First-principles data

Q: What does DFT-PBEsol give for the Zr₃Co₂Cu₃(101̄0) surface (space group P6̄2m) (film 5.7 angstroms in thickness)?
A: The surface energy per unit area is 2.34 J/m2.

Task: estimate the DFT-PBEsol result for the Nb₅Ru₆Pd(001) surface (space group Immm) (film 12.7 angstroms in thickness).
Answer: surface energy per unit area 2.73 J/m2

Task: estimate the DFT-HSE06 result for the MgNi₂P₂(100) surface (space group I4/mmm) (film 11.5 angstroms in thickness) (remark: doubtful: it includes the strain energy of another functional's geometry).
Answer: surface energy per unit area 1.11 J/m2

Q: What does BEEF-vdW give for the GeS₂(100) surface (space group Fdd2) (film 9.2 angstroms in thickness) (remark: doubtful: it includes the strain energy of another functional's geometry)?
A: The surface energy per unit area is 0.41 J/m2.

Q: What does DFT-r2SCAN give for the (001) surface of HfZr4C4N (space group I4/mmm) (11.6 Å film)?
A: The surface energy per unit area is 1.84 J/m2.

Task: estimate the PET-OMat-S (machine-learned potential) result for the Sr₄Sb₂N(100) surface (space group I4/mmm) (film 5.0 angstroms in thickness).
Answer: surface energy per unit area 0.52 J/m2

Task: estimate the PET-OMat-S (machine-learned potential) result for the MnAgAl₂(110) surface (space group P4/mmm) (film 9.8 angstroms in thickness).
Answer: surface energy per unit area 1.36 J/m2

Task: estimate the PET-OMat-S (machine-learned potential) result for the (10-10) surface of MnCo (space group P-3m1) (4.2 Å film).
Answer: surface energy per unit area 2.56 J/m2